First-principles data

1. Hf₂Zr₂CN₃ (P3̄m1), neutral N on the C site (NC), 32-atom cell: GGA-PBEsol mean outward shift of the defect site's first shell of neighbours 0.001 Å, largest shift of a host atom 0.025 Å